DFT results

a-Ta2O5, one H2O molecule, in the ring of 6 Ta and 6 O forming one cell's limiting constriction, whose centre lies 0.98 Å from the nearest atom of the undistorted network, shortest contact 1.75 Å for H···O by rev-vdW-DF2 on r2SCAN+rVV10 geometries (remark: not checked against measurements; a learned potential made the glass; bonds of the glass change; for the intact gas, which may also react with the glass; a lower path may be missing; the top is approximate, as no saddle converged) => E_a for permeation (highest transition state on the easiest route through the glass vs. the free gas) 0.67 eV, diffusion barrier (highest point on the lowest-barrier path through the glass, relative to the lowest-energy site) 1.42 eV
Si27C18O45H54 model of organosilicate glass (SiCOH) with a methyl-to-silicon ratio of 2:3, one Xe atom, at one supercell's bottleneck, with a closest Xe–H contact of 2.88 Å and its centre 1.74 Å from the nearest atom of the empty host by PBE0-D3(BJ) on r2SCAN+rVV10 geometries (remark: not checked against measurements; the glass is a bond-switching model; the top is approximate, as no saddle converged) => E_a for permeation (highest transition state on the easiest route through the glass vs. the free gas) 0.14 eV, diffusion barrier (highest point on the lowest-barrier path through the glass, relative to the lowest-energy site) 0.47 eV
a-SiO2, one CO2 molecule, in the ring of 9 Si and 9 O forming one cell's limiting constriction, whose centre lies 2.2 Å from the nearest atom of the undistorted network, shortest contact 2.49 Å for C···O by r2SCAN on r2SCAN+rVV10 geometries (remark: not checked against measurements; a learned potential made the glass) => E_a for permeation (highest transition state on the easiest route through the glass vs. the free gas) 0.83 eV, diffusion barrier (highest point on the lowest-barrier path through the glass, relative to the lowest-energy site) 1.01 eV
a-AlN, one H2 molecule, diffusion bottleneck in one simulation cell, ring of 3 Al + 3 N, center 1.78 Å from the nearest unperturbed host atom, closest contact d(H–Al) = 1.76 Å by rev-vdW-DF2 on r2SCAN+rVV10 geometries (remark: not checked against measurements; a learned potential made the glass; for the intact gas, which may also react with the glass) => E_a for permeation (highest transition state on the easiest route through the glass vs. the free gas) 3.87 eV, diffusion barrier (highest point on the lowest-barrier path through the glass, relative to the lowest-energy site) 3.69 eV